First-principles data

crystal & space group & case & method & remark & result \\
\hline
(101) face of alpha-cristobalite SiO2 carrying 4.9 hydroxyls per square nanometre as single silanols & - & O atom (in C2CoNO3; bonded to N; accepting an H bond from O) of the adsorbed product of the step Co(CO)3(NO) → Co(CO)2(NO)* + CO, coverage 0.61 per nm² & r2SCAN+rVV10 & the product may have lower forms & bond length O-N 1.18 Å; hydrogen-bond length from H to its acceptor (accepted from O) 1.97 Å; height above the adsorbate-free surface's top heavy atom 1.8 Å \\
OsAl & Pm-3m & I_i, I takes a site of Al and pushes that atom out, under 1 bar each of HI and H2, if no compound forms & r2SCAN meta-GGA & not checked against measurements; the lowest interstitial has a host atom off its site, which may take a high barrier to reach; the small cell strains the interstitial, raising its energy & log10 of the solubility in I atoms per host atom (100 °C) -147.3; log10 of the solubility in I atoms per host atom (400 °C) -83.9; log10 of the solubility in I atoms per host atom (800 °C) -54.4 \\
a-InZnO (In:Zn = 1:5) & - & 11 O atoms (those within 4 Å of the defect) at an O vacancy holding one H (charge +1; as H on metal; the missing O was bonded to 4 Zn; nearest metals Zn at 1.9 Å, Zn at 2.0 Å, Zn at 2.1 Å, Zn at 2.1 Å and Zn at 3.5 Å) & r2SCAN meta-GGA & not checked against measurements; a learned potential made the glass; without the cell's charged background, about 0.2 eV higher per unit of positive charge & mean initial-state O 1s binding-energy shift (relative to the same atoms without the defect) 0.18 eV \\
isolated slab with 6 metal-atom layers built from bulk ferroelectric Pca21 HfO2 in the (001) orientation & - & polar axis c, with 1 H2O taken up on each face per 26 Å² cell, faces named by its polarization as cut & PBEsol on r2SCAN+rVV10 geometries & not checked against measurements; the film left that phase as it relaxed, and what it became depends on the search; sensitive to the arrangement of H & vacuum level at the polarization's positive face minus that at its negative face -0.45 eV \\